We ran DFT-HSE06 on N on the Si site (N_Si) in β-Si3N4 in P63/m, no. 176 (charge 0, spin 1/2, about C1 symmetry, nucleus: N with 1 N at 1.41 Å and 2 Si at 1.79 to 1.82 Å, 1.41 Å from the atom with the most spin) and found that its local p-channel spin population (PAW-sphere projection) is 0.083 electrons.
We ran DFT-HSE06 on an Al atom occupying a Si lattice site (Al_Si) in Si2N2O in Cmc21, no. 36 (charge +1, spin 1, about C1 symmetry, nucleus: N with 2 Si at 1.69 to 1.71 Å and 1 Al at 1.79 Å, 2.9 Å from the atom with the most spin) and found that its local p-channel spin population (PAW-sphere projection) is 0.053 electrons.
We ran DFT-HSE06 on a vacancy–C defect pair (v_O–C_O) in sapphire (Al2O3) (charge +1, spin 1/2, about C1 symmetry, nucleus: O with 4 Al at 1.87 to 1.98 Å, 2.82 Å from the atom with the most spin) and found that its local p-channel spin population (PAW-sphere projection) is 0.012 electrons.
We ran DFT-HSE06 on an Au atom occupying a Si lattice site (Au_Si) in alpha-quartz SiO2 (charge -2, spin 1/2, about C1 symmetry, nucleus: O with 1 Si at 1.55 Å and 1 Au at 2.38 Å, 2.38 Å from the atom with the most spin) and found that its local p-channel spin population (PAW-sphere projection) is 0.050 electrons.
When a Cu atom occupying a Ti lattice site (Cu_Ti) in anatase TiO2 in I41/amd, no. 141 (charge 0, spin 3/2, about C2v symmetry, nucleus: O with 3 Ti at 1.92 to 2.00 Å, 3.83 Å from the atom with the most spin, mean of 4 alike) is calculated with DFT-HSE06 (remark: a lower, rearranged state exists), the local p-channel spin population (PAW-sphere projection) is 0.031 electrons.
We ran DFT-HSE06 on a Ni atom occupying a Hf lattice site (Ni_Hf) in baddeleyite-type HfO2 (charge -2, spin 1, about C1 symmetry, nucleus: O with 3 Hf at 2.08 to 2.20 Å and 1 Ni at 2.30 Å, 2.3 Å from the atom with the most spin) and found that its local p-channel spin population (PAW-sphere projection) is 0.020 electrons.
When a vacancy–In defect pair (v_Zn–In_Zn) in wurtzite ZnO (charge 0, spin 1/2, about C1 symmetry, nucleus: O with 3 Zn at 2.00 to 2.01 Å, with the most spin) is calculated with DFT-HSE06, the local p-channel spin population (PAW-sphere projection) is 0.686 electrons.
When Re on Ga's site in InGaZnO4 in P2/m (Ga and Zn ordered in rows, charge +3, spin 1/2, about Cs symmetry, nucleus: O with 1 Re at 1.81 Å and 2 Zn at 2.11 to 2.12 Å, 1.81 Å from the atom with the most spin) is calculated with DFT-HSE06, the local p-channel spin population (PAW-sphere projection) is 0.083 electrons.
When a vacancy of In next to interstitial H in bixbyite In2O3 in Ia-3 (charge -1, spin 1/2, on the In site with 6 O at a mean 2.19 Å, about C1 symmetry, nucleus: O with 4 In at 2.17 to 2.26 Å, 2.67 Å from the atom with the most spin) is calculated with DFT-HSE06 (remark: this charge is never the stable one), the local p-channel spin population (PAW-sphere projection) is 0.057 electrons.
When Fe on Hf's site in HfZrO4 in Pc (polar orthorhombic phase, Hf and Zr in alternate (001) planes, charge -1, spin 5/2, about C1 symmetry, nucleus: O with 1 Fe at 2.10 Å, 2 Zr at 2.13 to 2.29 Å and 1 Hf at 2.23 Å, 2.1 Å from the atom with the most spin) is calculated with DFT-HSE06, the local p-channel spin population (PAW-sphere projection) is 0.064 electrons.
When a vacancy of Ga in wurtzite GaN in P63mc (charge -1, spin 1, about Cs symmetry, nucleus: N with 3 Ga at 1.92 to 1.93 Å, with the most spin, mean of 2 alike) is calculated with DFT-HSE06, the local p-channel spin population (PAW-sphere projection) is 0.536 electrons.
When a missing Sr atom (v_Sr) in antiferrodistortive SrTiO3 (charge -1, spin 1/2, about C1 symmetry, nucleus: O with 2 Ti at 2.08 to 2.09 Å and 2 Sr at 2.72 to 2.78 Å, with the most spin) is calculated with DFT-HSE06 (remark: this charge is never the stable one; some of the distortion may be the host's own), the local p-channel spin population (PAW-sphere projection) is 0.668 electrons.
When an O–N defect pair (O_i–N_i) in diamond cubic Si (charge 0, spin 1/2, about Cs symmetry, nucleus: O with 2 Si at 1.64 to 1.66 Å, part of the defect, 2.87 Å from the atom with the most spin) is calculated with DFT-HSE06 (remark: this charge is never the stable one), the local p-channel spin population (PAW-sphere projection) is 0.001 electrons.
We ran DFT-HSE06 on N in an interstitial position (N_i) in monoclinic Ga2O3 (charge +1, spin 1, about Cs symmetry, nucleus: O with 4 Ga at 1.89 to 2.10 Å, 2.81 Å from the atom with the most spin, mean of 2 alike) and found that its local p-channel spin population (PAW-sphere projection) is 0.021 electrons.